Calculated properties

We ran B2GP-PLYP-D3(BJ)//ωB97X-D3(BJ) on electron-induced dipolar dissociation (DD) of an isolated SeI molecule into Se⁺ and I⁻ (remark: not checked against measurements) and found that its thermochemical threshold energy at 0 K is 8.65 eV.
When a Ga atom (bonded to 5 O; 3.96 Å from the defect) at an O vacancy holding two H (charge 0; as two H on metals; the missing O was bonded to 3 In; nearest metals In at 2.0 Å, In at 2.2 Å, In at 2.3 Å, Ga at 3.0 Å and Zn at 3.1 Å) in amorphous mixed oxide of indium, gallium and zinc in the atomic proportions 4:2:3 is calculated with LAK on r2SCAN geometries (remark: such values missed their lab check; a learned potential made the glass), the quadrupole coupling C_Q of ⁷¹Ga is 12.1 MHz.
We ran rev-vdW-DF2 on a V atom occupying the Pt lattice site in an unsupported 1T-PtSe2 monolayer and found that its most stable charge with Fermi level in mid gap is 0.00 e.
We ran DFT-PBEsol on wurtzite-structure GaN with 4.17% of its cation sites occupied by B ((0001) film at -3% biaxial strain, one quasi-random Ga46B2N48 cell) (remark: not checked against measurements) and found that its electromechanical coupling kt² is 0.3 %.
We ran DD-r2SCAN on an Al–N defect pair (Al(Hf)–N(O)) in monoclinic hafnia (in its lowest form at each charge) (remark: the supercell may bias an open shell's anisotropy; not checked against measurements) and found that its lowest principal value of the elastic dipole (positive if it expands the crystal) (charge +3, Fermi level at the valence band top) is -5.9 eV, its middle principal value of the elastic dipole (positive if it expands the crystal) (charge +3, Fermi level at the valence band top) is 6.0 eV and its highest principal value of the elastic dipole (positive if it expands the crystal) (charge +3, Fermi level at the valence band top) is 7.6 eV.
When the gas-phase dissociative electron attachment e⁻ + tBuF → CH3CFCH3 + CH3⁻ (parent molecule: tert-butyl fluoride) is calculated with CCSD(T)//ωB97X-D3(BJ) (remark: not checked against measurements), the thermochemical threshold energy at 0 K is 3.80 eV.
We ran rev-vdW-DF2//r2SCAN+rVV10 on the reaction Zr* + 4 F* + 2 Hdmae(g) → Zr vacancy + ZrF2(dmae)2(g) + 2 HF(g) (dmae = 2-dimethylaminoethoxide) at a top Zr atom (originally bonded to 6 F) on β-phase ZrF4(100) (1.54 nm² cell) (remark: r2SCAN+rVV10 missed its lab check on which materials etch) and found that its overall reaction energy per atom removed is 2.43 eV.
When the gas-phase dissociative electron attachment e⁻ + TeH(NEtMe) → TeH + NEtMe⁻ is calculated with ωB97M-V//ωB97X-D3(BJ) (remark: not checked against measurements), the thermochemical threshold energy at 0 K is 1.03 eV.
We ran RPBE//r2SCAN+rVV10 on the etch step (*N)2SiF2 + HF(g) → (*N)SiF3 + *NH (HF breaking the Si-N back bond; once the site has reacted with 1 HF) on amorphous Si3N4 with 4.3 F and 4.3 NH per nm² (at the Si that starts bonded to F at 1.58, F at 1.58, N at 1.72 and N at 1.74 Å, whose 1.72 Å bond breaks, 1.16 nm² cell) (remark: not checked against measurements; one patch of a glass that a learned potential made; one site of one small amorphous model; the surface is metastable, as it has a lower form) and found that its adsorption energy before reaction (negative if bound) is -0.15 eV and its reaction energy (from the separated reactants to the product, at the best site found) is -1.20 eV.
We ran transition-state theory on rev-vdW-DF2//r2SCAN+rVV10 on the reaction [CH3O3S]* + MoO2Cl2 → Cl* + [CH3O3S]MoO2Cl at a full inhibitor layer of methanesulfonic acid (bound by MeSO3H + OH* → CH3SO3* + H2O; 3.6 per nm²) on amorphous Al2O3 with 7.2 OH per nm² (1.11 nm² cell, gas at 10 Pa) (remark: not checked against measurements; from a constrained structure, not a true saddle; one patch of a glass that a learned potential made; the slab has a lower form; the true top may be higher; with estimated vibrations) and found that its log10 of the net rate per site in s⁻¹, ignoring competing reactions (250 °C) is -3.8, its log10 of the net rate per site in s⁻¹, ignoring competing reactions (400 °C) is -2.9 and its log10 of the net rate per site in s⁻¹, ignoring competing reactions (550 °C) is -2.3.
When an isolated slab with 5 metal-atom layers built from bulk P21/c ZrO2 in the (111) orientation (with 2 × (O replaced by NH) on each face per 49 Å² cell) is calculated with r2SCAN+rVV10 (remark: not checked against measurements), the effective coordination number in cation layer 1 (counted from the surface, mean of both faces) is 5.6, the effective coordination number in cation layer 2 (counted from the surface, mean of both faces) is 6.7 and the effective coordination number in cation layer 3 (counted from the surface, mean of both faces) is 6.7.
We ran HSE06 on r2SCAN geometries on an O atom (bonded to 2 In and 2 Zn; 3.29 Å from the defect) at an O vacancy (charge +2; the missing O was bonded to 3 In and 1 Ga; nearest metals In at 2.3 Å, In at 2.3 Å, Ga at 2.5 Å, In at 2.6 Å and In at 3.4 Å) in amorphous mixed oxide of indium, gallium and zinc in the atomic proportions 5:1:3 (remark: such values missed their lab check; a learned potential made the glass) and found that its quadrupole coupling C_Q of ¹⁷O is -3.23 MHz.
When a Hf atom (in Cl3H2HfO3Si; bonded to 3 O, and to 2 O of the surface) of the adsorbed product of the step Hf-O-H* + SiCl4 → Hf-O-SiCl3* + HCl (earlier: HfCl4 binds at O-H and loses Cl as HCl, then H2O replaces the grafted group's Cl with OH, releasing HCl (three times)) on hydroxylated α-cristobalite SiO2(101) (single silanols, 4.9 OH/nm²) (coverage 0.61 per nm²) is calculated with r2SCAN on r2SCAN+rVV10 geometries (remark: the product may have lower forms), the Bader charge of Hf (ground state) is 2.64 e, the Bader charge of Hf (with the core hole, counting its charge) is 2.82 e and the adsorbate's gain of Bader electrons with the core hole (which overstates the charge transfer) is 0.31.
We ran detailed balance with unit sticking on r2SCAN+rVV10//rev-vdW-DF2 on CpH adsorbed on Ni/Si-terminated NiSi(111) (remark: the same calculation in rev-vdW-DF2 missed its lab check on binding energies) and found that its log10 of the desorption rate constant in s⁻¹ (200 °C) is -4.9, its log10 of the desorption rate constant in s⁻¹ (300 °C) is -0.7 and its log10 of the desorption rate constant in s⁻¹ (400 °C) is 2.2.
We ran CCSD(T)//ωB97X-D3(BJ) on the gas-phase dissociative ionization e⁻ + ZnH(vinyl) → ZnH⁺ + C2H3 + 2 e⁻ (remark: not checked against measurements) and found that its thermochemical threshold energy at 0 K is 11.40 eV.
When a near-interface dangling-bond defect on a Si atom bonded to three C atoms, in SiO2 on the polar (0001)/(000-1) surfaces of 4H-SiC (0.8 Å into the 4H-SiC from interface 1, the Si face, (0001), of 4H-SiC against SiO2, total charge 0, reaction: Si• + HCl → Si-Cl + H) is calculated with LC-ωPBE (remark: one path at one site in one model; the released atom ends up bonded, not free; an end point may not be fully relaxed; the reactants have a lower arrangement; not checked against measurements), the forward barrier is 1.64 eV and the reaction energy (final less initial state) is -1.23 eV.
When an isolated W adatom on Ru(0001) with 25% Ni in the top layer is calculated with RPBE (remark: the same calculation in r2SCAN+rVV10 missed its lab check on metal adatoms; the added element's arrangement is assumed), the adsorption energy from the free atom (negative if bound) is -6.356 eV.
We ran DFT (LDA) on tetragonal (P42/nmc) HfO2 with Si on 6.25% of the cation sites (clamped to the polar phase's (111) plane at +3% biaxial strain, in its own lowest orientation, one quasi-random Hf30Si2O64 cell) (remark: the same calculation in r2SCAN+rVV10 missed its lab check; the tetragonal cell is distorted, and is tetragonal only on average) and found that its mean static permittivity (at fixed strain) is 26.2, its static permittivity normal to the film (at fixed strain, with its fourfold axis at about 55° to the film's normal) is 22.1, its lowest principal static permittivity (at fixed strain) is 20.0, its middle principal static permittivity (at fixed strain) is 25.5 and its highest principal static permittivity (at fixed strain) is 33.3.
When the gas-phase protolysis Ni(CH2CHCH2)Cp + HCOOH → Ni(HCOO)Cp + CH3CHCH2 is calculated with transition-state theory with Eckart tunneling on r2SCAN-D4//ωB97X-D3(BJ) (remark: the same calculation in ωB97M-V missed its lab check on rates; needs a change of spin, so may be far slower), the log10 of the rate constant in cm³ molecule⁻¹ s⁻¹ (100 °C, triplet path, high-pressure limit) is -19.3, the log10 of the rate constant in cm³ molecule⁻¹ s⁻¹ (200 °C, triplet path, high-pressure limit) is -18.2, the log10 of the rate constant in cm³ molecule⁻¹ s⁻¹ (300 °C, triplet path, high-pressure limit) is -17.4 and the log10 of the rate constant in cm³ molecule⁻¹ s⁻¹ (400 °C, triplet path, high-pressure limit) is -16.8.
We ran RPBE on Si substituting for Co at the coincidence interface of Si-terminated CoSi2(111) with Ti(0001) (one antisite atom per 0.86 nm², matched at 7:12 surface cells, rotated by 10.9°, Ti strained by -2.2% and -2.2%) (remark: not checked against measurements; an idealized interface, with no sites tried inside the Ti; the partner has distorted; the interface was relaxed in a higher electronic state) and found that its segregation energy from a substitutional site in bulk CoSi2 (negative if bound) (most stable site) is -0.24 eV.
We ran DFT (LDA) on Y-doped wurtzite AlN with Y on 8.33% of cation sites, filling adjacent (0001) planes one after another (stress-free, Al44Y4N48 cell, single domain) (remark: the same calculation in r2SCAN+rVV10 missed its lab check) and found that its piezoelectric constant d33 is 7.7 pm/V, its piezoelectric constant d31 is -3.2 pm/V, its piezoelectric constant d15 is -4.7 pm/V and its piezoelectric constant d33,f of a clamped film (along c) is 5.30 pm/V.
When gaseous WCl5(C2H4) (name: pentachloro(ethylene)tungsten) is calculated with ωB97M-V//ωB97X-D3(BJ), the change in the cation's energy on relaxing from the neutral's geometry is -0.20 eV and the change in the anion's energy on relaxing from the neutral's geometry is -0.30 eV.
We ran rev-vdW-DF2 with spin-orbit coupling on a rhombohedral-stacked MoS2 bilayer in the AbA BcB configuration (at +1% biaxial strain, sites lettered from the bottom, anions in capitals) (remark: not checked against measurements) and found that its splitting of the top two valence bands at K is 72 meV and its mean electrostatic potential at the upper layer's atoms minus the lower's is -64.8 mV.
We ran DFT-r2SCAN on an O atom (bonded to 3 In; 3.30 Å from the defect) at interstitial H (charge +1; as a hydroxyl; nearest metals Ga at 2.5 Å, Ga at 2.5 Å, In at 2.7 Å, In at 2.7 Å and In at 3.0 Å) in amorphous phase of InGaZnO4 (3 K/ps quench) (remark: not checked against measurements; a learned potential made the glass; without the cell's charged background, about 0.2 eV higher per unit of positive charge; with the core hole its sign may differ) and found that its initial-state O 1s binding-energy shift (relative to its element's mean in the defect-free film) is -0.56 eV and its initial-state O 1s binding-energy shift (relative to the same atom without the defect) is 0.15 eV.